At the DFT (PBEsol) level, the (110) surface of thortveitite-type Mg2As2O7 (space group C2/m) (5.1 Å film) shows a mean nearest-neighbour distance of 1.748 angstrom, a film thickness (nucleus to nucleus) of 4.248 angstrom and a separation of the closest pair of atoms of 1.674 angstrom.
At the DFT (PBEsol) level, the (001) surface of LiI (space group Fm-3m) (14.8 Å film) shows a mean nearest-neighbour distance of 2.888 angstrom, a film thickness (nucleus to nucleus) of 12.02 angstrom and a separation of the closest pair of atoms of 2.803 angstrom.
According to DFT (PBE), the (11-20) surface of WTi3C4 (space group R-3m) (7.7 Å film) has a mean nearest-neighbour distance of 2.075 angstrom, a film thickness (nucleus to nucleus) of 6.238 angstrom and a separation of the closest pair of atoms of 2.003 angstrom.
According to PBE+D3(BJ), an isolated sheet of As2Se3 (space group C2/m) (1 layer) has a mean nearest-neighbour distance of 2.528 angstrom, a thickness t measured between outermost atomic centres of 5.742 angstrom, a unit-cell edge length a of 3.732 angstrom and a b of 9.392 angstrom.
At the DFT (PBEsol) level, a (010) slab of IrPt (about 8 Å thick, with Co for the outermost Ir) shows a mean nearest-neighbour distance of 2.554 angstrom, a thickness t measured between outermost atomic centres of 5.665 angstrom and a shortest interatomic distance between a substituted site and the remainder of the film of 2.534 angstrom.
According to PBE+D3(BJ), an isolated sheet of WSSe (space group R3m) (2 layers) has a mean nearest-neighbour distance of 2.454 angstrom, a thickness t measured between outermost atomic centres of 9.476 angstrom and an average spacing between neighboring layers of 6.213 angstrom.
According to DFT (PBEsol), a (001) slab of AlN (about 10 Å thick, with Sc for the outermost Al) has a mean nearest-neighbour distance of 2.023 angstrom, a thickness t measured between outermost atomic centres of 8.405 angstrom and a shortest interatomic distance between a substituted site and the remainder of the film of 2.028 angstrom.
At the r2SCAN+D3(BJ) level, an isolated sheet of NbW3S8 (space group Cm) (1 layer) shows a mean nearest-neighbour distance of 2.413 angstrom, a thickness t measured between outermost atomic centres of 3.099 angstrom and a unit-cell edge length a of 6.457 angstrom.